Computed values

We ran PBEsol on Ge3Sb2Se2STe3 (Cm) (remark: doubtful: the cell and its end members may not have kept one structure) and found that its energy of mixing from Ge3Sb2Se3Te3 and Ge3Sb2S3Te3 in the Cm structure is 7.015 meV/atom.
When CdCl2-type nickelous iodide is calculated with PBE+D3(BJ) (remark: not the ground state; doubtful: the gap is so narrow that the bands may be crossed or inverted), the calculated band gap is 0.02 eV. Experiment gives it a band gap of 1.7 eV (charge-transfer gap).
When an ultrathin sheet of boron nitride (BN) (P-6m2) (1 layer) is calculated with non-SCC DFTB+LJ (tight binding), the hole mass (harmonic mean over directions) is 0.651 m_e.
We ran r²SCAN on an ultrathin sheet of WSTe and found that its lattice constant a is 3.364 Å and its height between the outermost atoms is 3.362 Å.